DFT results

Formula & Space group & Case & Theory & Remark & Energy per atom referenced to the P21 atomic arrangement [meV per atom] \\
\hline
triclinic ordered Si$_{0.5}$Ge$_{0.5}$O$_2$ & No. 1 & ordered, space group P1, 62% unlike pairs & SCAN & doubtful: it includes the strain energy of another functional's geometry & -13.71 \\